DFT results

optPBE-vdW run on intermetallic MoCo4Al5 [P4/mmm], biaxial ε_∥ = +1.2%, (001) plane finished: density of states within about 0.2 eV of the Fermi level = 0.701 states/eV per atom, energy relative to the unstrained cell = 2.495 meV/atom, mean in-plane stress, positive in tension = 2.915 GPa
HSEsol+SOC run on KrF2 [Fm-3m], external pressure of 4 GPa (remark: doubtful: a missing or small moment may come from starting with too little spin, or none) finished: density of states within about 0.2 eV of the Fermi level = 1.457 states/eV per atom, mean Fermi velocity = 0.917 10⁵ m/s
BEEF-vdW run on intermetallic Sr6ZnIn [Cmmm] finished: density of states within about 0.2 eV of the Fermi level = 0.916 states/eV per atom
vdW-DF3-opt1 run on intermetallic Cu5PdNi2 [I4/mmm] finished: density of states within about 0.2 eV of the Fermi level = 0.679 states/eV per atom
PBEsol run on intermetallic CrFePt6 [P4/mmm], biaxial ε_∥ = -0.8%, (110) plane finished: density of states within about 0.2 eV of the Fermi level = 1.244 states/eV per atom, spin polarisation near the Fermi level = 26.67 %, largest spin moment on one atom = 3.231 μB, energy relative to the unstrained cell = 2.058 meV/atom, mean in-plane stress, positive in tension = -2.840 GPa
HSE06 run on iron cobalt silicide FeCoSi [P3m1], biaxial ε_∥ = +2%, (11-20) plane finished: density of states within about 0.2 eV of the Fermi level = 0.236 states/eV per atom, spin polarisation near the Fermi level = 16.14 %, largest spin moment on one atom = 3.041 μB
PBEsol run on Y4SnBiS2 [P2/m] finished: density of states within about 0.2 eV of the Fermi level = 0.505 states/eV per atom, shear modulus (Hill average) = 34.13 GPa, Young's modulus (Hill average) = 88.67 GPa, Poisson's ratio (Hill average) = 0.299, longitudinal speed of sound in a polycrystal = 4.356 km/s, transverse speed of sound in a polycrystal = 2.333 km/s
r²SCAN run on intermetallic ScCrW4 [Cm], external pressure of 1.5 GPa finished: density of states within about 0.2 eV of the Fermi level = 0.680 states/eV per atom
r²SCAN run on GeSb2Te4 [R-3m], +4.5% biaxial strain in the (0001) plane finished: density of states within about 0.2 eV of the Fermi level = 0.476 states/eV per atom, mean in-plane stress, positive in tension = 1.932 GPa
MS0 run on intermetallic W6PtRh [P4/mmm], +2% uniaxial strain parallel to [001] finished: density of states within about 0.2 eV of the Fermi level = 0.852 states/eV per atom
PBEsol run on intermetallic Nb2MoRu4Ag [P4/mmm] finished: density of states within about 0.2 eV of the Fermi level = 0.815 states/eV per atom
TPSS run on ruthenium palladium silicide RuPdSi [P4/nmm] finished: density of states within about 0.2 eV of the Fermi level = 0.973 states/eV per atom